Sb at the Ag position in delafossite AgInO2 (1 of 7 replaced) was studied in r²SCAN+D3(BJ)-ATM, where its substitution energy equals 0.4 eV.
Sb substituting for Bi in GeBiTe3 (P-31m) (1 in 6) was studied in HSE06+D3(BJ) (remark: doubtful: it includes the strain energy of another functional's geometry), where its substitution energy equals 0.4 eV.